First-principles data

crystal	symmetry	system	functional	remark	result
Mo3CP2	#155	-	r2SCAN	-	D(E) averaged from about 0.4 eV below to about 0.4 eV above EF 0.423 states/eV per atom
Ge2PBr	#31	-	rev-vdW-DF2	-	atomic volume 23.4 A^3/atom
Ag3Al4	#12	-	EAM (force field)	doubtful: it relaxed to a cell whose proportions differ from the given one's by over 8%	minimum optical phonon frequency ω_min at the Γ point (imaginary modes negative) 79.93 1/cm
ZnCd3Se4	#121	two-dimensional (2D) nanosheet, 1 monolayer	PBE+D3(BJ)	-	directionally averaged hole effective mass (harmonic mean) 0.675 m₀